Simulation summary

Task: estimate the r²SCAN result for Ge2SbTe2Se (Pm) (remark: doubtful: it includes the strain energy of another functional's geometry).
Answer: energy of mixing from Ge2SbSe3 and Ge2SbTe3 in the P21/m structure 6.080 meV/atom